- ordered Al$_{0.5}$In$_{0.5}$Br$_3$ (C2): r2SCAN+D3(BJ) enthalpy of mixing ΔH$_{mix}$ from the C2/m end members InBr$_3$ and AlBr$_3$ 7.210 meV/atom